Calculated properties

Q: What does r²SCAN give for TlAlO$_2$(110) in Ima2, No. 46?
A: The ionization energy calculated with the slab's functional is 5.35 eV and the E$_{vac}$ − E$_{CBM}$ with the slab's XC functional is 2.23 eV.

Task: estimate the r²SCAN+rVV10 result for the (01-12) surface of InScF6 in R-3 (against: GaAs).
Answer: ionization energy calculated with the slab's functional 11.11 eV and E$_{vac}$ − E$_{CBM}$ with the slab's XC functional 4.28 eV

Q: What does r²SCAN give for ThNCl(001) in P4/nmm, No. 129?
A: The ionization energy calculated with the slab's functional is 6.07 eV and the E$_{vac}$ − E$_{CBM}$ with the slab's XC functional is 3.18 eV.

Q: What does r²SCAN give for 2H-CuAlO$_2$(10$\bar{1}$0) in P6$_3$/mmc, No. 194?
A: The ionization energy calculated with the slab's functional is 5.26 eV and the E$_{vac}$ − E$_{CBM}$ with the slab's XC functional is 3.01 eV.

Q: What does r²SCAN+rVV10 give for BeSiP$_2$(110) in I$\bar{4}$2d, No. 122?
A: The ionization energy calculated with the slab's functional is 5.77 eV and the E$_{vac}$ − E$_{CBM}$ with the slab's XC functional is 4.36 eV.

Task: estimate the r²SCAN+rVV10 result for ThOS(100) in P4/nmm, No. 129.
Answer: ionization energy calculated with the slab's functional 4.74 eV and E$_{vac}$ − E$_{CBM}$ with the slab's XC functional 3.28 eV

Q: What does r²SCAN+rVV10 give for the (0001) surface of ThZnPN in R-3m (atoms: as cut)?
A: The ionization energy calculated with the slab's functional is 4.16 eV and the E$_{vac}$ − E$_{CBM}$ with the slab's XC functional is 2.83 eV.

Q: What does r²SCAN+rVV10 give for ZrIrSb(110) in F$\bar{4}$3m, No. 216?
A: The ionization energy calculated with the slab's functional is 4.44 eV and the E$_{vac}$ − E$_{CBM}$ with the slab's XC functional is 2.75 eV.